Simulation summary

AM05 gives a (110) slab of TaNb2Mn3 in P4/mmm, No. 123 (t_film = 8.6 Å) a near-Fermi-level density of states (DOS, window half-width ≈ 0.2 eV) of 0.830 states/eV per atom, a spin polarisation of the electronic states near the Fermi level of -28.40 % and a highest spin magnetic moment among all atomic sites of 2.062 μ_B. r2SCAN predicts that a (010) slab of Ru5Rh in Cm, No. 8 (t_film = 4.0 Å) has a near-Fermi-level density of states (DOS, window half-width ≈ 0.2 eV) of 1.488 states/eV per atom.